Si7C (P-43m, cubic), neutral C on the Si site (next to 4 Si), Si-rich limit, 32-atom supercell
functional: PET-OMat-S (machine-learned potential)
defect formation energy: -0.60 eV

PbSnZnSe3 (P3m1), neutral Pb vacancy, 24-atom cell, from the pure elements
functional: RPBE
remark: doubtful: it includes the strain energy of another functional's geometry
defect formation energy: 0.58 eV

AlCu6Ti (Pmm2, orthorhombic), neutral vacant Cu site (site 1 of 4), 32-atom cell, chemical potentials of the pure elements
functional: PBEsol
defect formation energy: 1.16 eV

C15 Mo2Zr (Fd-3m, cubic), neutral B interstitial defect, Zr-rich limit, 24-atom supercell
functional: rSCAN
remark: doubtful: it includes the strain energy of another functional's geometry
defect formation energy: 1.21 eV